Computed values

## trigonal CoCu$_2$ (P$\bar{3}$m1, no. 164)
LDA results
N(E) within ~0.4 eV of E$_F$: 0.862 states/eV per atom
DOS spin polarization near E$_F$: -50.81 %
maximum spin magnetic moment on a single atom: 1.401 μ_B

## TiS (P-6m2)
AM05 results
N(E) within ~0.4 eV of E$_F$: 0.339 states/eV per atom

## intermetallic Ti8CuRuRh2 (I4/mmm)
HSE06 results
N(E) within ~0.4 eV of E$_F$: 0.433 states/eV per atom

## monoclinic Zr$_4$Ti$_2$AgIn (Pm, no. 6)
PBEsol results
N(E) within ~0.4 eV of E$_F$: 1.055 states/eV per atom
shear modulus (VRH average): 55.09 GPa
modulus of elasticity (Hill average): 142.1 GPa
highest Gamma-point phonon wavenumber of the calculated cell: 270.7 cm-1
ΔH$_{mix}$ relative to Zr$_6$AgIn (Pm$\bar{3}$) and Ti$_6$AgIn (Pm$\bar{3}$): 26.95 meV per atom
Poisson's ratio (Voigt–Reuss–Hill average): 0.290

## pyrite-type silicon diarsenide
r2SCAN results
N(E) within ~0.4 eV of E$_F$: 0.154 states/eV per atom

## rhombohedral ZrTi$_2$N$_3$ (R32, no. 155)
PBEsol results
N(E) within ~0.4 eV of E$_F$: 0.339 states/eV per atom
shear modulus (VRH average): 152.9 GPa
modulus of elasticity (Hill average): 387.9 GPa
elastic stiffness coefficient c$_{11}$: 531.4 GPa
elastic stiffness coefficient c$_{12}$: 162.5 GPa
elastic stiffness coefficient c$_{13}$: 128.3 GPa

## orthorhombic MgScB$_4$ (Pmma, no. 51), 2/2 superlattice
LDA (VWN) results
N(E) within ~0.4 eV of E$_F$: 0.194 states/eV per atom

## AlB2-type WB2 (P6/mmm)
WC results
N(E) within ~0.4 eV of E$_F$: 0.432 states/eV per atom

## orthorhombic TaCuAl (Imma, no. 74)
r2SCAN+D3(BJ) results
N(E) within ~0.4 eV of E$_F$: 0.527 states/eV per atom

## tetragonal TaAu (P4/mmm, no. 123), 3/3 superlattice
HSE06 results
N(E) within ~0.4 eV of E$_F$: 0.473 states/eV per atom

## tetragonal Zr$_6$Zn$_2$AlIn$_3$ (I4mm, no. 107), lattice fixed to that of Ti$_6$Zn$_2$AlIn$_3$
r2SCAN results
N(E) within ~0.4 eV of E$_F$: 0.563 states/eV per atom

## orthorhombic La$_2$Ag$_3$AuSi$_4$ (C222, no. 21)
PBEsol results
N(E) within ~0.4 eV of E$_F$: 0.257 states/eV per atom
shear modulus (VRH average): 62.13 GPa
modulus of elasticity (Hill average): 157.1 GPa
highest Gamma-point phonon wavenumber of the calculated cell: 427.6 cm-1
ΔH$_{mix}$ relative to LaAg$_2$Si$_2$ (I4/mmm) and LaAu$_2$Si$_2$ (I4/mmm): -6.090 meV per atom
Poisson's ratio (Voigt–Reuss–Hill average): 0.264